Calculated properties

- Si dangling bond (backed by two Si and one Ge) with added NH2 near the interface of HfO2/SiO2 on Si0.75Ge0.25(001) strained to Si, 0.5 Å below interface 1 on the Si0.75Ge0.25 side, top SiO2/Si0.75Ge0.25(001) interface: HISS (remark: one site in one model; the site was built around H, so may be tight; a lower structure may be missing; its depth differs with its charge; not checked against measurements) passivation energy relative to molecular N2 and H2, EF at Si0.75Ge0.25 mid-gap, negative when exothermic -2.60 eV, passivation energy using NH3, liberating 1/2 H2, negative when exothermic, with EF at gap centre of Si0.75Ge0.25 -1.37 eV
- clean GaAs(111)A-(2×2) surface, neutral N atom on As's site, A = 1.66 nm² per surface cell: r²SCAN+rVV10 Bader charge of the N atom (in the second atomic layer (a fourfold site)) -1.53 e, Bader charge of the N atom (in the second atomic layer (a threefold site)) -1.52 e, net Bader charge of the nitrogen atom in the fourth atomic layer -1.51 e, q_Bader(N), sixth atomic layer -1.51 e
- amorphous In-Ga-Zn oxide (In:Ga:Zn = 3:2:1), O atom (neighbours Ga at 1.85 Å (which has 4 O), In at 2.16 Å (6 O), Ga at 2.19 Å (5 O), In at 2.42 Å (6 O)), defect-free, quenched sample 6, 1 eV broadening, energy scale calibrated to ZnO's measured peak: LAK with a full core hole on r²SCAN geometries (remark: not checked against measurements; a learned potential made the glass) O K-edge XANES peak height (absolute cross section, peak 1 of 2) 1.15 Mb, O K-edge XAS peak cross-section (peak 2 of 2) 0.71 Mb
- the aqueous cleavage of the Ge-O bond of Ge(OH)3-OSiH3 (a cluster model of SiGe's oxide) by water, 1 further explicit water, in pure water, an alternative to the lowest path found, associative path: ωB97M-V/SMD//B3LYP-D4 (remark: this method missed its lab check) overall free-energy barrier ΔG‡ (25 °C, largest climb from the reactants or any earlier minimum) 79.4 kJ mol⁻¹